DFT results

* C₁₂H₃₂Br₂CuO₁₀ in P-1: r2SCAN+rVV10 shifted to the HSE06 gap refractive index extrapolated to infinite wavelength 1.59, electronic dielectric constant 2.54, refractive index at 589 nm 1.61, long-wavelength birefringence 0.093, birefringence at 589 nm 0.115, Abbe number (νd) 35